Crystal  System  Theory  Remark  Grafting energy per molecule from the vapour onto the ungrafted surface (favourable when negative) [eV]  φ (uncoated substrate) [eV]
bare Cu(100)  ordered monolayer of the phosphonic acid C4H11O3P (R-PO(OH)2 → RPO3* + H2, R = butyl), 5.26 molecules per nm², 2 per cell  r2SCAN+rVV10 on rev-vdW-DF2 geometries  not checked against measurements  -1.00  4.66